DFT results

Calculations on Ni3Co4Al [P4/mmm] with MACE-MPA-0 (machine-learned potential) yield a lowest optical-branch frequency at the BZ center (negative for an imaginary mode) of 141.7 cm⁻¹. With r2SCAN, we obtain for zirconium silicon sulfide [P4/nmm] a lowest optical-branch frequency at the BZ center (negative for an imaginary mode) of 130.8 cm⁻¹. With r2SCAN, we obtain for rutile magnesium difluoride ((001) in-plane biaxial strain of -3%) a lowest optical-branch frequency at the BZ center (negative for an imaginary mode) of 43.61 cm⁻¹. Calculations on ordered Hg0.6Zn0.4Se0.2Te0.1S0.7 [Pm] with Stillinger-Weber (force field) yield a lowest optical-branch frequency at the BZ center (negative for an imaginary mode) of 28.73 cm⁻¹. With PBEsol, we obtain for VCuGa2 [P4/mmm] a lowest optical-branch frequency at the BZ center (negative for an imaginary mode) of 150.3 cm⁻¹. Calculations on AuCu3Sn4 [P-3m1] with PET-MAD-S 1.6 (machine-learned potential) yield a lowest optical-branch frequency at the BZ center (negative for an imaginary mode) of 50.41 cm⁻¹. With PET-OMat-S (machine-learned potential), we obtain for Ga2AlAs3 [C222] a lowest optical-branch frequency at the BZ center (negative for an imaginary mode) of 72.14 cm⁻¹. With PBEsol, we obtain for tetragonal sodium metatantalate [P4/mbm] a lowest optical-branch frequency at the BZ center (negative for an imaginary mode) of 44.53 cm⁻¹, an average electronic part of the relative permittivity of 5.331, a polarization-averaged long-wavelength refractive index of 2.309 and an extraordinary minus ordinary refractive index of 0.007. Calculations on antiperovskite Lu3AlC (lattice fixed to that of Lu3TlC) with PBEsol yield a lowest optical-branch frequency at the BZ center (negative for an imaginary mode) of 78.84 cm⁻¹. Calculations on Hf4C2AsS [P-6m2] with PET-OMat-S (machine-learned potential) yield a lowest optical-branch frequency at the BZ center (negative for an imaginary mode) of 75.01 cm⁻¹. With PBEsol, we obtain for Tl3MnCl5 [I4/mcm] a lowest optical-branch frequency at the BZ center (negative for an imaginary mode) of -36.47 cm⁻¹. Calculations on CoMnNi4 [Pm] with PET-OMat-S (machine-learned potential) yield a lowest optical-branch frequency at the BZ center (negative for an imaginary mode) of 119.1 cm⁻¹.